{"formula": "gaseous InF(OCH3)2", "xc": "RPBE//r2SCAN+rVV10", "remark": "only r2SCAN+rVV10 has a lab check's verdict", "energy change on forming the dimer from two monomers, per dimer [eV]": -1.54}
{"formula": "gaseous AlCl3", "xc": "HSE06-D3(BJ)//r2SCAN+rVV10", "remark": "only r2SCAN+rVV10 has a lab check's verdict", "energy change on forming the dimer from two monomers, per dimer [eV]": -1.43}
{"formula": "gaseous GaF2(NMe2)", "xc": "r2SCAN+rVV10", "energy change on forming the dimer from two monomers, per dimer [eV]": -2.74}